First-principles data

PET-OMat-S (machine-learned potential) predicts that CoTa4W5 (P4/mmm) has an E_form of 0.01 eV atom⁻¹.
LDA predicts that GeO2 (germanium oxide) (I41/amd) has a conduction-band effective mass of 0.26 mₑ.
PET-OMat-S (machine-learned potential) gives Ge4Ni2Pt (R-3m) an E_form of -0.30 eV atom⁻¹.
PBEsol predicts that AgAlSr (P-62m) has an average DOS within approximately ±0.2 eV of the Fermi level of 0.546 states/eV per atom, an isotropic shear modulus μ (Hill approximation) of 25.31 GPa, an E_VRH of 64.49 GPa, a C11 of 69.05 GPa, a C12 of 30.67 GPa and a C13 of 35.09 GPa.
HSE06 predicts that Al2Ga2N3Sb (R3m) has an average DOS within approximately ±0.2 eV of the Fermi level of 0.100 states/eV per atom.
vdW-DF3-opt1 predicts that VAs2 (I4/mmm) has a Debye temperature from elastic constants of 330.0 K.
HSE06 gives BaZrO3 (barium zirconium oxide) (I4/mcm) a unit cell dimension a of 5.927 Å, a c lattice constant of 8.386 Å, a ρ of 6.235 g cm⁻³ and a ⟨d_NN⟩ of 2.260 Å. Experiment gives BaZrO3 (Pm-3m) a density of 6.26 g/cm³ (pycnometry).
r²SCAN predicts that Fe4NbPt2Ta (P4/mmm) (FM) has an average volume per atom of 13.8 A^3/atom.
GW (G0W0@r2SCAN) predicts that C6Cl4O2 (P21/c) (+0.75% biaxial strain in the (001) plane) has a calculated band gap of 4.25 eV.
WC predicts that Cd4ZnS4Te (Imm2) has an E_form of -0.58 eV atom⁻¹.
LDA gives CdTe3Zn2 (P3m1) an average volume per atom of 29.6 A^3/atom.
r²SCAN predicts that Hf4N4O6TiZr (Cm) (at 6 gigapascals) has a unit cell dimension a of 10.27 Å, a lattice parameter b of 3.956 Å, a c lattice constant of 10.35 Å, a ρ of 7.940 g cm⁻³, a ⟨d_NN⟩ of 2.034 Å and a shortest N nearest-neighbour distance of 2.022 Å.